Simulation summary

Crystal & Symmetry & System & Functional & Room-temperature resistivity [μΩ-cm] \\
\hline
Ir$_7$Rh & Fm$\bar{3}$m, cubic & - & r2SCAN meta-GGA & 5.5 \\
Ru$_2$Ni & P$\bar{3}$m1, trigonal & under biaxial strain of +1.6% in the (0001) plane & DFT (PBEsol) & 17.4 \\
Mg$_3$TiAg$_4$ & P4/mmm, tetragonal & in the Mg$_3$ScAg$_4$ lattice & r2SCAN meta-GGA & 22.0 \\
Ti$_2$TaAl & Fm$\bar{3}$m, cubic & - & r2SCAN meta-GGA & 39.7 \\
TaTiB$_4$ & P6/mmm, hexagonal & - & DFT (PBEsol) & 5.1 \\
BaPd2As2 & P4/mmm & - & DFT (PBEsol) & 40.6 \\
NiAuIn & F-43m & - & DFT (PBEsol) & 6.0 \\
Nb$_3$Ta$_4$Mo & P4/mmm, tetragonal & - & r2SCAN meta-GGA & 17.9 \\